Simulation summary

Q: What does r²SCAN give for BaPdAg2In (Imm2)?
A: The formation energy is -0.36 eV/atom.

Task: estimate the r2SCAN+rVV10 result for Ba3NBr3 (C2/m).
Answer: formation energy -1.94 eV/atom

Task: estimate the r²SCAN result for W2Mo5 (R-3m).
Answer: formation energy 0.00 eV/atom

Task: estimate the r2SCAN+rVV10 result for C32H40Cl4N2Pd (P-1).
Answer: formation energy -0.13 eV/atom

Task: estimate the r²SCAN result for MoCo4Ni15 (P4/mmm).
Answer: formation energy 0.02 eV/atom

Q: What does r²SCAN give for Y2Co2Zn (P4/mbm)?
A: The formation energy is -0.10 eV/atom.

Task: estimate the r2SCAN+rVV10 result for CoCrSe2 (Pmm2).
Answer: formation energy -0.44 eV/atom

Task: estimate the r²SCAN result for Ti5WZn2 (I4/mmm).
Answer: formation energy -0.11 eV/atom